DFT results

HSE06 predicts that the (010) face of NaGa(NH2)4 (space group P21/c) (top layer 2 H (out of N6H4), then N (out of NaGaNH2), 2 H, H, NaGaH2 (out of NaGaNH2), H, N6H2 (out of N6H4), H and NaGaNH2, from the bulk band edges) has an electron affinity (EA) of 1.9 eV.
r2SCAN predicts that V_Si^0 in Hf3Si2 (space group P4/mbm) (silicon-rich environment) has a defect formation enthalpy ΔHf of 3.6 eV.
r2SCAN predicts that the (10-10) face of Y3MnGaS7 (space group P63) (top layer a half layer of Mn, then S, from the bulk band edges) has an electron affinity (EA) of 3.2 eV.
r2SCAN gives the (110) face of spinel Yb2MgS4 (top layer 0.5 S (out of YbS2), then YbMgS2, from the bulk band edges) a valence band maximum below the vacuum level of 6.6 eV.